Simulation summary

Task: estimate the TASK result for LiMgSb [P6<sub>3</sub>mc, no. 186].
Answer: harmonic mean of the directional hole effective masses 0.395 m₀

Q: What does r²SCAN give for SrScAgTe<sub>3</sub> [Cmcm, no. 63]?
A: The harmonic mean of the directional hole effective masses is 0.310 m₀.